Simulation summary

formula  space group  functional  calculated E_g [eV]  observed
GaFeO2F2  I41md  r2SCAN+U  2.66  -
Co3O6H  Pmn21  hybrid DFT (HSE06)  0.31  -
CeCs2At6  P63mc  hybrid DFT (HSE06)  1.45  -
Bi2O3  P-3m1  hybrid DFT (HSE06)  1.97  Bi2O3 (phase not stated): band gap 2.8 eV (300 K, direct)
Eu3Cu2Be2P4  P-3m1  DFT (r2SCAN)  0.00  -
Al2Li2SeSCl4  P1  hybrid DFT (HSE06)  5.18  -
BiSeI  Pnma  hybrid DFT (HSE06)  2.10  band gap 1.32 eV (SbSI type)
Al8C3N4  R-3m  hybrid DFT (HSE06)  0.00  -
Ce3O3Br2  P4/nmm  hybrid DFT (HSE06)  0.13  -
LiCaP7  P212121  r2SCANh  2.48  -
sodium bismuth mercury oxide Na4Bi2HgO8  P2  DFT (r2SCAN)  1.21  -
AlMg2SbN4  Pc  hybrid DFT (HSE06)  3.41  -
Zn3Te2S  I-4m2  DD-RSH-CAM with spin-orbit coupling  2.21  -
SnBr2  Pnma  hybrid DFT (HSE06)  3.45  band gap 3.4 eV
zinc indium tin nitride ZnInSnN3  C222  DFT (r2SCAN)  0.16  -
mercury oxide HgO2  Pbca  hybrid DFT (HSE06)  1.80  -